Computed values

DFT-r2SCAN run on a-InZnO (In:Zn = 5:1), In atom (bonded to 6 O at 2.13 to 2.30 Å), quenched structure 7, no defects (remark: such values missed their lab check, which had only other elements; a learned potential made the glass) finished: ¹¹⁵In nuclear quadrupole coupling constant (C_Q) = 154 MHz, electric field gradient asymmetry parameter = 0.58
DFT-r2SCAN run on amorphous In-Ga-Zn-O (In:Ga:Zn = 3:1:1), In atom (with a share of the trapped electrons; neighbours O at 2.03, 2.26 and 2.30 Å; nearest metal Ga at 2.66 Å; 1.45 Å from the defect) at an O vacancy (charge 0; the missing O was bonded to 2 In and 1 Ga; nearest metals In at 1.4 Å, Ga at 1.8 Å, In at 2.9 Å, In at 3.3 Å and Zn at 3.5 Å) (remark: such values missed their lab check, which had only other elements; a learned potential made the glass; includes a lasting rearrangement of the glass) finished: ¹¹⁵In nuclear quadrupole coupling constant (C_Q) = -519 MHz, electric field gradient asymmetry parameter = 0.42
HSE06 on r2SCAN geometries run on a-InGaO (In:Ga = 2:1), In atom (bonded to 6 O at 2.06 to 2.34 Å), quenched structure 7, no defects (remark: such values missed their lab check, which had only other elements; a learned potential made the glass) finished: ¹¹⁵In nuclear quadrupole coupling constant (C_Q) = -333 MHz
LAK on r2SCAN geometries run on a-InGaO (In:Ga = 3:1), In atom (bonded to 5 O; to 4 O without the defect; 3.62 Å from the defect) at interstitial H (charge -1; as H on metal; nearest metals Ga at 1.6 Å, In at 2.3 Å, In at 3.0 Å, Ga at 3.4 Å and In at 3.5 Å) (remark: such values missed their lab check, which had only other elements; a learned potential made the glass; usually not the lowest form at this charge; includes a lasting rearrangement of the glass) finished: ¹¹⁵In nuclear quadrupole coupling constant (C_Q) = -248 MHz
DFT-r2SCAN run on amorphous In-Zn oxide (In:Zn = 2:1), In atom (bonded to 6 O; to 5 O without the defect; 3.46 Å from the defect) at interstitial H (charge -1; as H on metal; nearest metals Zn at 1.6 Å, Zn at 2.4 Å, In at 2.7 Å, In at 3.3 Å and In at 3.4 Å) (remark: such values missed their lab check, which had only other elements; a learned potential made the glass; usually not the lowest form at this charge) finished: ¹¹⁵In nuclear quadrupole coupling constant (C_Q) = -204 MHz, electric field gradient asymmetry parameter = 0.87
DFT-r2SCAN run on amorphous In₂O₃, In atom (bonded to 5 O; 3.09 Å from the defect) at an O vacancy with one H 2.8 Å away (charge -1; as H on metal; the missing O was bonded to 4 In; the metals nearest to the vacant site are In at 1.8 Å, In at 2.1 Å, In at 2.1 Å, In at 2.6 Å and In at 3.7 Å) (remark: such values missed their lab check, which had only other elements; a learned potential made the glass; it may ionize in a larger cell; metals trap two of the electrons, and in HSE06 such forms are almost never as stable as charge +1) finished: ¹¹⁵In nuclear quadrupole coupling constant (C_Q) = 349 MHz, electric field gradient asymmetry parameter = 0.42